* adsorbate-free Ru(0001), surface Ru atom (bonded to 9 Ru, and to Zr of the adsorbate; 0.1 Å below the adsorbate-free surface's top heavy atom) beside intact adsorbed ZrCl4, adsorbate coverage of 0.99 per nm²: r²SCAN ΔSCF on r²SCAN+rVV10 geometries (remark: its lab check passed, but had no case like this) Ru 3d5/2 core-electron binding energy (CEBE) from E<sub>F</sub> on a scale anchored to one measured line 279.51 eV, Ru 3d5/2 BE shift from the substrate signal -0.49 eV, Ru 3d5/2 CLS in the initial-state approximation, relative to the substrate peak -0.67 eV, core-hole screening contribution to the Ru 3d5/2 BE shift relative to the substrate signal 0.18 eV